Computed values

## hydrolytic cleavage of the silicon–carbon bond in Si(CH2SiH3)F2-CH2SiH3 (a molecular model for SiC or SiCO) by liquid water, microsolvated by 3 additional waters, in pure water, direct adduct-free channel
ωB97M-V/SMD//B3LYP-D4 results
remark: this method missed its lab check
gas-phase electronic part of the Gibbs energy barrier at 25 °C: 148.5 kJ/mol
continuum solvation part of the Gibbs energy barrier at 25 °C: -26.1 kJ/mol
zero-point part of the Gibbs energy barrier at 25 °C: -1.3 kJ/mol
thermal enthalpy part of the Gibbs energy barrier at 25 °C: -2.9 kJ/mol
entropic (-TΔS) part of the Gibbs energy barrier at 25 °C: 52.0 kJ/mol

## reaction Ru(C6H6)(chd)* → Ru(C6H6)* + chd* on Ru(0001) precovered with 10.1 H per nm², 1.59 nm² cell, chd: 1,3-cyclohexadiene
r2SCAN+rVV10//rev-vdW-DF2 results
remark: the same calculation in rev-vdW-DF2 missed its lab check on clean surfaces' barriers; the search may have missed a lower arrangement of the layer; the clean surface's value is doubtful; only an estimate, as no saddle converged; it binds differently on the clean surface
energy of the transition state less that on the clean surface, both relative to the gas: 4.44 eV

## gaseous AlCl2(OH2), name: aquadichloroaluminium
ωB97M-V//ωB97X-D3(BJ) results
Al 3s share of the orbital emptied by vertical ionization: 43 %
Al 3p share of the orbital emptied by vertical ionization: 24 %
Cl 3p share of the orbital emptied by vertical ionization: 21 %
share of the orbital emptied by vertical ionization that lies outside the free atoms' occupied shells: 7 %
root-mean-square radius of the orbital emptied by vertical ionization: 1.8 Å

## adsorbed HfCl4 on a bare α-Al2O3 (1-102) surface, intact molecule, surface coverage 0.82 nm^-2
HSE06-D3//r2SCAN+rVV10 results
remark: not checked against measurements
adsorption energy (negative if bound): -3.96 eV